Pb₂O₃ (lead sesquioxide) (space group P2₁/c) / DFT-PBE / hole effective mass mh* harmonically averaged over directions 2.470 m₀
half-Heusler FeTaSb (space group F4̄3m) / DFT-PBE / hole effective mass mh* harmonically averaged over directions 0.959 m₀
ZnN2H4Te (space group P21) / DFT-r2SCAN (remark: doubtful) / hole effective mass mh* harmonically averaged over directions 0.439 m₀
AlBaSiH (space group P3m1), (0001) in-plane biaxial strain of +1% / DFT (LDA) / hole effective mass mh* harmonically averaged over directions 0.529 m₀ / strain energy per atom 1.854 meV per atom / average in-plane stress (σxx + σyy)/2 (tensile > 0) 1.463 GPa
defect chalcopyrite zinc gallium selenide, +0.75% [110]/[001] shear strain / DFT-PBEsol / hole effective mass mh* harmonically averaged over directions 0.264 m₀ / strain energy per atom 0.152 meV per atom / shear stress component 0.270 GPa
ordered W₀.₂₅Mo₀.₇₅Te₂ (space group P6̄m2), +3% [11̄00] uniaxial strain, lateral dimensions fixed / rVV10 / hole effective mass mh* harmonically averaged over directions 1.416 m₀ / strain energy per atom 8.065 meV per atom / uniaxial stress σ (positive in tension) 3.138 GPa
SrLaGaO₄ (strontium lanthanum gallate) (space group I4mm) / DFT-PBE / hole effective mass mh* harmonically averaged over directions 2.211 m₀
In2ScAlN4 (space group Pm), +2% biaxial strain in the (100) plane / DFT-PBEsol (remark: doubtful) / hole effective mass mh* harmonically averaged over directions 0.378 m₀
AlGa₆P₂As₅ (space group R3m), +2% [0001] uniaxial strain, lateral dimensions fixed / DFT-r2SCAN / hole effective mass mh* harmonically averaged over directions 0.174 m₀ / strain energy per atom 4.160 meV per atom / uniaxial stress σ (positive in tension) 3.093 GPa
Ba₂InNbO₆ (barium indium niobate) (space group P4/mmm), (001) in-plane biaxial strain of +3%, no out-of-plane cell relaxation / DFT-PBEsol (remark: doubtful) / hole effective mass mh* harmonically averaged over directions 0.682 m₀
BiSbSeTe₂, 2D slab, biaxial strain ε∥ = -3% / DFT-PBE / hole effective mass mh* harmonically averaged over directions 0.276 m₀ / strain energy per atom 14.71 meV per atom / average in-plane stress (tensile positive) -2.598 N/m
Zn2As2O7 (space group C2/m) / DFT-r2SCAN / hole effective mass mh* harmonically averaged over directions 1.584 m₀
HfSi₅N₈ (space group R3̄m) / DFT-PBEsol / hole effective mass mh* harmonically averaged over directions 0.614 m₀ / Hill-averaged shear modulus GH 191.8 GPa / VRH-averaged elastic modulus E 464.9 GPa / C11 558.9 GPa / C12 142.9 GPa
LiTlSn2As4 (space group I-4), at 3 GPa / DFT-PBE (remark: doubtful: the gap is so narrow that the bands may be inverted) / hole effective mass mh* harmonically averaged over directions 0.064 m₀
Al4TeSe2S (space group P3m1), -0.8% uniaxial strain along [1-100] / PBE+D3(BJ) / hole effective mass mh* harmonically averaged over directions 0.307 m₀ / strain energy per atom 0.424 meV per atom / uniaxial stress σ (positive in tension) -0.653 GPa
ZnSiO3 (space group C2/m), -2.25% uniaxial strain along [010], other dimensions held / GLLB-SC (remark: doubtful) / hole effective mass mh* harmonically averaged over directions 1.457 m₀
Zn₅HgS₄Se₂ (space group Cm), (001) in-plane biaxial strain of +1.5%, no out-of-plane cell relaxation / PBE+D3 / hole effective mass mh* harmonically averaged over directions 0.386 m₀
TiHfY₂O₇ (space group Cm), (100) in-plane biaxial strain of +1%, no out-of-plane cell relaxation / DFT-PBEsol / hole effective mass mh* harmonically averaged over directions 1.488 m₀ / strain energy per atom 1.887 meV per atom / average in-plane stress (σxx + σyy)/2 (tensile > 0) 2.287 GPa
scheelite-type hafnium germanate, (001) in-plane biaxial strain of -3% / DFT-PBEsol / hole effective mass mh* harmonically averaged over directions 1.374 m₀ / average in-plane stress (σxx + σyy)/2 (tensile > 0) -16.16 GPa
NiBi2HfO6 (space group R3) / PBEsol+U / hole effective mass mh* harmonically averaged over directions 1.206 m₀ / highest spin moment of any atom 1.739 μB
Hf₃SiO₈ (space group I4̄2m) / DFT-PBEsol / hole effective mass mh* harmonically averaged over directions 2.056 m₀
Pb3SO6 (space group Cmcm) / DFT (LDA) (remark: doubtful) / hole effective mass mh* harmonically averaged over directions 3.706 m₀
Sc2GeSiO7 (space group Cm) / DFT-PBE (remark: doubtful) / hole effective mass mh* harmonically averaged over directions 3.058 m₀
NbOI2, sheet / DFT-r2SCAN (remark: doubtful) / hole effective mass mh* harmonically averaged over directions 1.678 m₀